Calculated properties

* rhombohedral In2Al2P3As (R3m), +3% equibiaxial strain in (0001): GFN1-xTB (tight binding) lowest ω_opt(Γ) (< 0 if imaginary) 25.34 cm⁻¹
* In3GaP3As (Amm2), +3% biaxial strain in the (001) plane: HSE06 lowest ω_opt(Γ) (< 0 if imaginary) 55.99 cm⁻¹